At the transition-state theory with Eckart tunneling on CCSD(T)//ωB97X-D3(BJ) level, TaHCl4 + H2 → TaH2Cl3 + HCl (gas-phase protonolysis) (remark: the same calculation in ωB97M-V missed its lab check on rates; its basis overbinds saddles with such heavy atoms, so the barrier is probably too low) shows a log10 of the high-pressure-limit rate constant (cm³ molecule⁻¹ s⁻¹) at 100 °C of -30.9, a log10 of the high-pressure-limit rate constant (cm³ molecule⁻¹ s⁻¹) at 200 °C of -26.8, a log10 of the high-pressure-limit rate constant (cm³ molecule⁻¹ s⁻¹) at 300 °C of -24.1 and a log10 of the high-pressure-limit rate constant (cm³ molecule⁻¹ s⁻¹) at 400 °C of -22.3.